Simulation summary

compound  functional  log10(k_1/s⁻¹), forward step, T = 200 °C  log10(k_1/s⁻¹), forward step, T = 300 °C  log10(k_1/s⁻¹), forward step, T = 400 °C  log10 of the reactive sticking coefficient at 300 °C
the reaction SiH3N(CH3)2* → SiH2N(CH3)2* + H* on Si-terminated Mo3Si(110)  harmonic transition-state theory on RPBE//rev-vdW-DF2  10.3  10.9  11.3  0.0